First-principles data

According to DFT-r2SCAN, La4Pd2In5 (space group P2/m) has a mean Bader basin volume (La) of 24.0 Å³, a mean Bader basin volume (Pd) of 24.7 Å³ and a mean Bader basin volume (In) of 31.4 Å³.
At the DFT-r2SCAN level, Rh4Al (space group I4/m, tetragonal) shows a mean Bader basin volume (Rh) of 15.7 Å³ and a mean Bader basin volume (Al) of 5.6 Å³.
According to DFT-r2SCAN, Ca6Rh2Pd (space group Immm, orthorhombic) has a mean Bader basin volume (Ca) of 17.9 Å³, a mean Bader basin volume (Rh) of 42.4 Å³ and a mean Bader basin volume (Pd) of 48.8 Å³.
According to DFT-r2SCAN, Ni14CuSn (space group Amm2) has a mean Bader basin volume (Ni) of 11.0 Å³, a mean Bader basin volume (Cu) of 10.9 Å³ and a mean Bader basin volume (Sn) of 14.0 Å³.
At the DFT-r2SCAN level, MgZn2Ga (space group P4/mmm, tetragonal) shows a mean Bader basin volume (Mg) of 5.9 Å³, a mean Bader basin volume (Zn) of 18.8 Å³ and a mean Bader basin volume (Ga) of 21.5 Å³.
According to DFT-r2SCAN, CaAgSn (space group P-6m2, hexagonal) has a mean Bader basin volume (Ca) of 14.6 Å³, a mean Bader basin volume (Ag) of 26.7 Å³ and a mean Bader basin volume (Sn) of 32.4 Å³.
According to DFT-r2SCAN, Mg3PtAl3Si2 (space group P-62m) has a mean Bader basin volume (Mg) of 6.1 Å³, a mean Bader basin volume (Pt) of 39.1 Å³, a mean Bader basin volume (Al) of 8.6 Å³ and a mean Bader basin volume (Si) of 35.5 Å³.
At the r2SCAN+rVV10 level, C26H40O2 (space group P-1, triclinic) shows a mean Bader basin volume (C) of 8.9 Å³, a mean Bader basin volume (H) of 6.7 Å³ and a mean Bader basin volume (O) of 13.8 Å³.
At the DFT-r2SCAN level, Ba3Ti2S7 (space group I4/mmm, tetragonal) shows a mean Bader basin volume (Ba) of 26.2 Å³, a mean Bader basin volume (Ti) of 8.8 Å³ and a mean Bader basin volume (S) of 27.9 Å³.
At the DFT-r2SCAN level, Ca4RhCu3 (space group Pmm2, orthorhombic) shows a mean Bader basin volume (Ca) of 15.8 Å³, a mean Bader basin volume (Rh) of 34.2 Å³ and a mean Bader basin volume (Cu) of 29.4 Å³.
According to r2SCAN+rVV10, Cu3ReCl2F6 (space group C2/m) has a mean Bader basin volume (Cu) of 13.0 Å³, a mean Bader basin volume (Re) of 11.4 Å³, a mean Bader basin volume (Cl) of 24.5 Å³ and a mean Bader basin volume (F) of 13.0 Å³.
At the DFT-r2SCAN level, Ba6Ag5 (space group Immm, orthorhombic) shows a mean Bader basin volume (Ba) of 33.3 Å³ and a mean Bader basin volume (Ag) of 41.4 Å³.